{"compound": "bare amorphous HfO2 surface", "system": "reaction Ru(tmm)(CO)3 → RuC7H6O3* (in which its C bonds to the surface's O; Ru(tmm)(CO)3 = tricarbonyl(trimethylenemethane)ruthenium), 10 Pa gas pressure, 1.19 nm² cell", "method": "transition-state theory on ωB97M-V//r2SCAN+rVV10", "remark": "r2SCAN+rVV10 missed its lab check on sticking probabilities; one patch of a glass that a learned potential made", "log10 of the rate constant of the reverse reaction in s⁻¹ at 250 °C": 7.8}